monoclinic YTaO4 (yttrium tantalate) (space group P2_1) (+3.38% shear deformation between [001] and [010]) was studied in mBJ (remark: doubtful), where its hole mass (harmonic mean over directions) equals 2.181 m_e.

Within revPBE+D3, sinoite (disilicon dinitride oxide) is found to have a hole mass (harmonic mean over directions) of 2.323 m_e.

Within PBE, tetragonal RbH8GaN4 (space group P4/n) (remark: doubtful) is found to have a hole mass (harmonic mean over directions) of 3.089 m_e.

Within PBE, tetragonal ordered In0.5Ga0.5P (space group P-4m2) is found to have a hole mass (harmonic mean over directions) of 0.151 m_e, a shear modulus (Hill average) of 39.01 GPa, a Young's modulus (Hill average) of 97.99 GPa, an elastic constant C11 of 125.8 GPa and an elastic constant C12 of 24.59 GPa.

SnSiO4 (space group P-421m) (+1.5% biaxial strain in the (001) plane, other dimensions held) was studied in PBE+D3, where its hole mass (harmonic mean over directions) equals 1.680 m_e.

Within PBEsol, InGaAlP3 (space group P3m1) (+2.25% biaxial strain in the (11-20) plane, other dimensions held) is found to have a hole mass (harmonic mean over directions) of 0.240 m_e, an energy relative to the unstrained cell of 12.23 meV/atom and a mean in-plane stress, positive in tension of 3.870 GPa.

Within MS2, Ca2BiNbO6 (space group Pmm2) (remark: doubtful) is found to have a hole mass (harmonic mean over directions) of 1.155 m_e.

Within optB88-vdW, trigonal Sn3SSe5 (space group P3m1) is found to have a hole mass (harmonic mean over directions) of 0.553 m_e, a shear modulus (Hill average) of 17.71 GPa, a Young's modulus (Hill average) of 44.90 GPa, an elastic constant C11 of 96.47 GPa and an elastic constant C12 of 27.09 GPa.

Within SCAN, orthorhombic SrPbZr2O6 (space group Pmm2) (at 2.5 GPa) (remark: doubtful) is found to have a hole mass (harmonic mean over directions) of 1.855 m_e.

Within LDA, trigonal ordered MoS1.5Se0.5 (space group P3m1) (uniaxial strain ∥ [1-100]: +1.2%) is found to have a hole mass (harmonic mean over directions) of 0.715 m_e, an energy relative to the unstrained cell of 1.697 meV/atom and a uniaxial stress, positive in tension of 2.557 GPa.

Within mBJ, PbTi2SnO6 (space group P4/mmm) is found to have a hole mass (harmonic mean over directions) of 0.521 m_e.

Within PBE, monoclinic Al2GeSiO7 (space group Cm) (+1% (001) biaxial strain) (remark: doubtful) is found to have a hole mass (harmonic mean over directions) of 2.822 m_e.

orthorhombic Cd2Zn3Se4Te (space group Imm2) (+3% (001) biaxial strain) was studied in r²SCAN+D4, where its hole mass (harmonic mean over directions) equals 0.292 m_e, its energy relative to the unstrained cell equals 8.382 meV/atom and its mean in-plane stress, positive in tension equals 1.662 GPa.

Within PBEsol, monoclinic SnGe3Si2N8 (space group Pm) (uniaxial strain ∥ [010]: +1.6%) (remark: doubtful) is found to have a hole mass (harmonic mean over directions) of 1.788 m_e.

monoclinic Pb5HgSTe5 (space group Cm) was studied in PBEsol, where its hole mass (harmonic mean over directions) equals 0.349 m_e.

monoclinic ordered Mg0.5Zn0.5O (space group Cm) (uniaxial strain ∥ [001]: +3%) was studied in PW91, where its hole mass (harmonic mean over directions) equals 0.860 m_e.

Within PBE, a sheet of P2Se3 (+2% uniaxial strain in its plane, at right angles to a shortest lattice vector) (remark: doubtful: it relaxed to a cell whose proportions differ from the given one's by over 8%) is found to have a hole mass (harmonic mean over directions) of 3.003 m_e, an energy relative to the unstrained cell of 1.733 meV/atom and a uniaxial stress, positive in tension of 0.528 N/m.

cubic RbSnBr3 (rubidium tin bromide) (space group Pm-3m) was studied in PBE, where its hole mass (harmonic mean over directions) equals 0.063 m_e.

Within revTPSS, rhombohedral Sc3Ga3WO12 (space group R3) (cell parameters taken from In3Ga3WO12) is found to have a hole mass (harmonic mean over directions) of 2.607 m_e.

monoclinic TlGeBrI2 (space group Cm) was studied in WC, where its hole mass (harmonic mean over directions) equals 0.216 m_e.

Within PBE, rhombohedral ScZnAlO4 (space group R3m) (remark: doubtful) is found to have a hole mass (harmonic mean over directions) of 1.998 m_e.

Within LAK, GaAlBN3 (space group P3m1) (at 3 GPa) is found to have a hole mass (harmonic mean over directions) of 0.596 m_e.

Within r²SCAN, monoclinic Na6SiWO8 (space group P2) (-0.5% (100) biaxial strain) (remark: doubtful) is found to have a hole mass (harmonic mean over directions) of 3.200 m_e.

Within PBEsol, monoclinic Cd4ZnHgTe6 (space group Pm) is found to have a hole mass (harmonic mean over directions) of 0.098 m_e.